First-principles data

Crystal  Space group  System  Theory  Wavenumber of the lowest-lying optical phonon at the Brillouin zone centre (negative if imaginary) [cm-1]
rock-salt CdS  Fm-3m  +3% uniaxial strain along [001]  hybrid DFT (HSE06)  36.66